orthorhombic Ga2AlP3 [Cmc2_1, orthorhombic] by PBE -> average bond length from Al to its 4 closest atoms 2.380 Å
orthorhombic TiSiGe [F222, orthorhombic], (110) surface plane, film 6.4 angstroms in thickness by PBE -> computed energy band gap 0.00 eV
hexagonal In3Ag [P6_3/mmc, hexagonal], Co at the Ag position, 1/6 substitution by PET-OMat-S (machine-learned potential) -> ΔE_sub 1.06 eV
monoclinic OsSbSe [P2_1/c, monoclinic], (001) surface plane, film 8.8 angstroms in thickness by PBE -> computed energy band gap 0.00 eV
hexagonal AgSrAs [P6_3/mmc, hexagonal], (11-20) surface plane, film 4.4 angstroms in thickness by r2SCAN -> IP 3.85 eV
orthorhombic ordered Si0.5Sn0.5 [Pmma, orthorhombic] by LDA -> V/N 26.0 Å³ per atom
perovskite BaZrS3 [Pnma], (100) surface, 7.1 Å film by r2SCAN -> conduction band minimum below the vacuum level 4.22 eV
rhombohedral Sn4As3 [R-3m, rhombohedral], Ga at the Sn position (3-fold site), 1/16 substitution by PET-OMat-S (machine-learned potential) -> ΔE_sub 0.22 eV
orthorhombic Al3NPAs [Imm2, orthorhombic], neutral native As interstitial, 30 atoms per supercell by HSE06 -> computed E_gap (HOMO-LUMO) 0.797 eV, net spin magnetic moment per cell 0.999 μ_B, max. atomic spin moment ms 0.288 μ_B
tetragonal NiRuSi4 [P4/mmm, tetragonal] by PBE -> DOS within ~0.2 eV of EF 0.360 states/eV per atom
trigonal ordered AlP0.5As0.5 [P3m1, trigonal], neutral P-on-Al antisite (next to 3 As and 1 P), in-plane strain: +1.2% biaxial, plane: (0001), cell size: 36 atoms, μi = μi(pure element) by PBE -> defect formation energy 2.63 eV
NbS2Cl2 [C2/m], sheet, 2 layers by HSE06@PBE -> conduction band minimum below the vacuum level 3.48 eV
orthorhombic PdCoFe2 [Pmma, orthorhombic] by PBEsol -> V/N 12.1 Å³ per atom
monoclinic NiPdSi2 [P2_1/m, monoclinic] by PBE -> cell parameter a 5.418 Å, length of lattice vector b 3.414 Å, unit cell dimension c 5.922 Å
α-TiCl3 [R-3], sheet, 2 layers by PBE+D3(BJ) -> DOS within ~0.2 eV of EF 0.675 states/eV per atom, near-EF spin polarization 99.99 %, max. atomic spin moment ms 0.759 μ_B
cubic Ga6InAlSb8 [F-43m, cubic] by PET-OMat-S (machine-learned potential) -> heat of formation -0.13 eV atom⁻¹
monoclinic Ga2In3AsSb4 [Cm, monoclinic] by LDA -> heat of formation -0.12 eV atom⁻¹
trigonal AlIn2Sb3 [P3m1, trigonal], neutral Sb vacancy (next to 4 In), 24-atom simulation cell, with respect to the elemental phases by LDA -> defect formation energy 2.15 eV
trigonal AlInPAs [P3m1, trigonal], (11-20) surface plane, film 6.2 angstroms in thickness by rev-vdW-DF2 -> computed minimum direct band gap 1.149 eV
Ge [Ia-3], (110) surface, 9.7 Å film, hydrogen-capped by LDA -> nucleus-to-nucleus film thickness excluding hydrogen atoms 9.327 Å, shortest distance between non-H atoms 2.394 Å
rock-salt MgSe [Fm-3m], neutral Se vacancy, 54-atom cell, Se-rich by r2SCAN -> defect formation energy 4.49 eV
cassiterite (SnO2), (001) surface plane, film 8.0 angstroms in thickness by WC -> conduction band minimum below the vacuum level 6.10 eV; vs measured: SnO2 (P42/mnm): electron affinity 4.8 eV
monoclinic CrWSi4 [C2/m, monoclinic], Mn at the Cr position, 1/6 substitution by PBEsol -> cell parameter a 8.267 Å, length of lattice vector b 3.144 Å, unit cell dimension c 6.246 Å, mean dopant–neighbour distance over the 10 closest atoms 2.529 Å, relative change in volume per atom -0.175 %
monoclinic AlGaInSb2As [Pm, monoclinic] by PBEsol -> heat of formation -0.13 eV atom⁻¹